- interfacial Au in the Cu(111)/Si3N4(0001) coincidence interface (beta polymorph of Si3N4), solute coverage 1 atom per 0.50 nm², 9:1 coincidence cell, 0° rotation, Si3N4 strained -0.3% and -0.3%: r2SCAN meta-GGA (remark: this method missed its lab check; an idealized interface, with no sites tried inside the Si3N4; may not be fully relaxed; the conductor would break within itself first; the fracture surfaces are metastable; includes a transfer of charge that parted faces wouldn't have) free-surface minus interface segregation energy per solute atom (Rice-Wang, negative = embrittling), with the solute on the Si3N4 fracture surface 0.98 eV, change in ideal work of separation per unit area on solute segregation, solute remaining on the Si3N4 surface 0.32 J/m2
- Al3Sc (L12, Cu3Au structure type), Σ5 (210)[001] symmetric tilt GB, S on Sc site, Γ = 1/1.12 atoms/nm²: RPBE (remark: not checked against measurements; a lower, rearranged form isn't counted) Rice-Wang ΔW_sep per solute, no solute migration to a better surface site after cleavage (< 0 embrittling) -1.22 eV
- phosphorus at the Σ3 (110) twist boundary in body-centered cubic molybdenum, Γ = 1/0.84 atoms/nm²: DFT (PBEsol) (remark: only its sign in r2SCAN was checked against measurements) Rice-Wang ΔW_sep per solute, no solute migration to a better surface site after cleavage (< 0 embrittling) -1.44 eV
- Sb substituting for Si at the coincidence interface of tetragonal MoSi2(110) with Si-terminated 3C-SiC(111), solute coverage 1 atom per 0.71 nm², 4:9 coincidence cell, 0.1° rotation, SiC strained -2% and -2.3%: RPBE (remark: the same calculation in r2SCAN missed its lab check; an idealized interface, with no sites tried inside the SiC; includes a transfer of charge that parted faces wouldn't have) free-surface minus interface segregation energy per solute atom (Rice-Wang, negative = embrittling), with the solute on the SiC fracture surface -2.71 eV
- Cl on the Ru site at the coincidence interface between RuAl(110) and Si-terminated 3C-SiC(111), solute coverage 1 atom per 1.64 nm², 13:20 coincidence cell, 16.1° rotation, SiC strained 0.8% and -1.3%: DFT (PBEsol) (remark: the same calculation in r2SCAN missed its lab check; an idealized interface, with no sites tried inside the SiC) free-surface minus interface segregation energy per solute atom (Rice-Wang, negative = embrittling), with the solute on the RuAl fracture surface -2.74 eV
- P on the Ni site at the coincidence interface between NiAl(110) and Si-terminated 3C-SiC(111), solute coverage 1 atom per 1.16 nm², 10:14 coincidence cell, 10.9° rotation, SiC strained 1.4% and -0.6%: r2SCAN meta-GGA (remark: this method missed its lab check; an idealized interface, with no sites tried inside the SiC) free-surface minus interface segregation energy per solute atom (Rice-Wang, negative = embrittling), with the solute on the NiAl fracture surface -0.54 eV, change in ideal work of separation per unit area on solute segregation, solute remaining on the NiAl surface -0.07 J/m2
- P substituting for Al at the Σ5 (310)[001] symmetric tilt grain boundary in θ-CuAl2, one solute atom per 0.91 nm²: DFT (PBEsol) (remark: not checked against measurements) Rice-Wang change in cleavage work per impurity atom (negative when embrittling), impurity at its minimum-energy site on either cleaved surface -0.42 eV
- F at the Σ3 (111)[1-10] symmetric tilt grain boundary in bcc W, one solute atom per 0.70 nm²: r2SCAN meta-GGA (remark: only its sign was checked against measurements) Rice-Wang change in cleavage work per impurity atom (negative when embrittling), impurity at its minimum-energy site on either cleaved surface -3.76 eV, solute-induced change in work of separation, with the solute at its most stable site on either fracture surface -0.87 J/m2
- oxygen segregated at the Mo(001)∥TiN(001) coincidence interface, solute coverage 1 atom per 0.79 nm², 8:9 coincidence cell, 45° rotation, TiN strained -0.7% and -0.7%: DFT (PBEsol) (remark: the same calculation in r2SCAN missed its lab check; an idealized interface, with no sites tried inside the TiN) free-surface minus interface segregation energy per solute atom (Rice-Wang, negative = embrittling), with the solute on the TiN fracture surface 0.35 eV
- Mo segregated to the coincidence interface between Ru(0001) and Ta-terminated TaN(0001) in the WC structure, solute coverage 1 atom per 1.01 nm², 16:13 coincidence cell, 13.9° rotation, TaN strained 2.2% and 2.2%: r2SCAN meta-GGA (remark: this method missed its lab check; an idealized interface, with no sites tried inside the TaN; the host has moments that may be an artifact; the conductor would break within itself first) free-surface minus interface segregation energy per solute atom (Rice-Wang, negative = embrittling), with the solute on the TaN fracture surface 0.98 eV, change in ideal work of separation per unit area on solute segregation, solute remaining on the TaN surface 0.15 J/m2
- interstitial N at the (211) twin boundary in C11b WSi2, one solute atom per 0.85 nm²: RPBE (remark: not checked against measurements) Rice-Wang change in cleavage work per impurity atom (negative when embrittling), impurity at its minimum-energy site on either cleaved surface -1.97 eV
- Zr_Al at the Σ3 (111)[1-10] STGB in CsCl-type NiAl, Γ = 1/0.57 atoms/nm²: RPBE (remark: not checked against measurements) Rice-Wang change in cleavage work per impurity atom (negative when embrittling), impurity at its minimum-energy site on either cleaved surface 0.01 eV
- interstitial O at the coincidence interface of tetragonal MoSi2(110) with bcc Ta(110), area per solute 1.06 nm², surface cell ratio 3:7, relative rotation 24.7°, residual Ta strain 1.4% / -3.1%: r2SCAN meta-GGA (remark: this method missed its lab check; an idealized interface, with no sites tried inside the Ta; the conductor would break within itself first) solute-induced change in the work of separation per solute atom in the Rice-Wang model, solute on the Ta side after fracture (negative = embrittling) -1.29 eV, ΔW_sep (solute on the Ta fracture surface) -0.19 J/m2
- S_Al at the Σ3 (111)[1-10] STGB in CsCl-type IrAl, Γ = 1/0.62 atoms/nm²: DFT (PBEsol) (remark: not checked against measurements; the fracture surfaces are metastable) Rice-Wang ΔW_sep per solute, no solute migration to a better surface site after cleavage (< 0 embrittling) -2.04 eV
- C-segregated Ru(0001)/wz-AlN(000-1) coincidence interface, N-terminated, solute coverage 1 atom per 0.76 nm², 4:3 coincidence cell, 30° rotation, AlN strained 0.5% and 0.5%: RPBE (remark: the same calculation in r2SCAN missed its lab check; an idealized interface, with no sites tried inside the AlN; includes a transfer of charge that parted faces wouldn't have) free-surface minus interface segregation energy per solute atom (Rice-Wang, negative = embrittling), with the solute on the AlN fracture surface -2.28 eV
- Co solute at the Cu(111)∥BLG coincidence-lattice interface, one solute atom per 0.66 nm², matched at 12:13 surface cells, rotated by 16.1°, graphene strained by -1.5% and -1.5%: RPBE+D4 (remark: the same calculation in r2SCAN missed its lab check; an idealized interface, with no sites tried inside the graphene) Rice-Wang cohesion enhancement per segregant atom on the graphene fracture face (negative values indicate embrittlement) 4.03 eV
- H at the Cu(111)/Ti(0001) coincidence interface, area per solute 0.66 nm², surface cell ratio 4:3, relative rotation 30°, residual Ti strain -0.6% / -0.6%: DFT (PBEsol) (remark: the same calculation in r2SCAN missed its lab check; an idealized interface, with no sites tried inside the Ti; the conductor would break within itself first) solute-induced change in the work of separation per solute atom in the Rice-Wang model, solute on the Ti side after fracture (negative = embrittling) -0.67 eV
- N at the coincidence interface of Cu(111) with Ta-terminated WC-type TaN(0001), one solute atom per 0.66 nm², matched at 4:3 surface cells, rotated by 30°, TaN strained by -0.6% and -0.6%: DFT (PBEsol) (remark: the same calculation in r2SCAN missed its lab check; an idealized interface, with no sites tried inside the TaN; the conductor would break within itself first) solute-induced change in the work of separation per solute atom in the Rice-Wang model, solute on the Cu side after fracture (negative = embrittling) 1.99 eV
- Si at the coincidence interface of Cu(111) with N-terminated TiN(111), one solute atom per 0.66 nm², matched at 4:3 surface cells, rotated by 30°, TiN strained by -2.4% and -2.4%: DFT (PBEsol) (remark: the same calculation in r2SCAN missed its lab check; an idealized interface, with no sites tried inside the TiN) free-surface minus interface segregation energy per solute atom (Rice-Wang, negative = embrittling), with the solute on the TiN fracture surface -1.57 eV
- Cl_Si substitutional defect at the coincidence-site interface of B20-type CoSi(001) and N-terminated TiN(111), solute coverage 1 atom per 1.15 nm², 6:15 coincidence cell, 0° rotation, TiN strained 1.5% and -2.4%: DFT (PBEsol) (remark: the same calculation in r2SCAN missed its lab check; an idealized interface, with no sites tried inside the TiN; the interface was relaxed in a higher electronic state) free-surface minus interface segregation energy per solute atom (Rice-Wang, negative = embrittling), with the solute on the CoSi fracture surface -3.09 eV
- interstitial F at the metastable form of the coincidence interface of tetragonal MoSi2(110) with O-terminated α-quartz SiO2(0001), solute coverage 1 atom per 1.59 nm², 9:7 coincidence cell, 19° rotation, SiO2 strained 4.4% and 4%: r2SCAN meta-GGA (remark: this method missed its lab check; an idealized interface, with no sites tried inside the SiO2; the partner has distorted; the clean interface may be only metastable; the host has moments that may be an artifact; the conductor would break within itself first; the fracture surfaces are metastable; the bare oxygen-rich face may have a lower form) free-surface minus interface segregation energy per solute atom (Rice-Wang, negative = embrittling), with the solute on the MoSi2 fracture surface 0.23 eV, change in ideal work of separation per unit area on solute segregation, solute remaining on the MoSi2 surface 0.02 J/m2
- fluorine interstitial at the coincident-site interface joining NiAl(110) to the O-terminated α-quartz-type SiO2(0001) face, solute coverage 1 atom per 1.74 nm², 15:8 coincidence cell, 30° rotation, SiO2 strained 2.9% and 0.8%: r2SCAN meta-GGA (remark: this method missed its lab check; an idealized interface, with no sites tried inside the SiO2; the partner has distorted; the fracture surfaces are metastable; the conductor would break within itself first; the bare oxygen-rich face may have a lower form) free-surface minus interface segregation energy per solute atom (Rice-Wang, negative = embrittling), with the solute on the NiAl fracture surface -1.22 eV, change in ideal work of separation per unit area on solute segregation, solute remaining on the NiAl surface -0.11 J/m2
- interfacial Zn in the Ru(0001)/Ti-TiN(111) coincidence interface (Ti-terminated TiN), solute coverage 1 atom per 1.01 nm², 16:13 coincidence cell, 13.9° rotation, TiN strained 0.3% and 0.3%: DFT (PBEsol) (remark: the same calculation in r2SCAN missed its lab check; an idealized interface, with no sites tried inside the TiN; the conductor would break within itself first) free-surface minus interface segregation energy per solute atom (Rice-Wang, negative = embrittling), with the solute on the TiN fracture surface -0.27 eV
- Cu substituting for Al at the Σ9 (221)[1-10] symmetric tilt grain boundary in CsCl-type RuAl, one solute atom per 0.80 nm²: DFT (PBEsol) (remark: not checked against measurements) Rice-Wang change in cleavage work per impurity atom (negative when embrittling), impurity at its minimum-energy site on either cleaved surface -0.16 eV